crystal & system & method & remark & result \\
\hline
C at the asymmetric 22° grain boundary (10 -9 -1 7)/(5 -11 6 7) in hcp Ru & lowest arrangement found, 1.69 solute atoms per nm² & DFT (r2SCAN) & the solute changed the boundary's structure & shortest C-Ru distance 2.02 Å; mean Bader charge of the C solute atoms -0.79 e; mean Voronoi volume of the C solute atoms 9.9 Å³ \\
interstitial carbon impurity at the asymmetric Σ75 (3 -4 0)/(2 -11 10) grain boundary with 52.2° misorientation in RuAl (CsCl structure) & 125 sites prescreened with a machine-learned potential, this one at rank 113 from the most stable, 0.75 solute atoms per square nanometre & DFT (r2SCAN) & - & shortest C-Ru distance 1.80 Å; Voronoi volume of the C solute 9.2 Å³ \\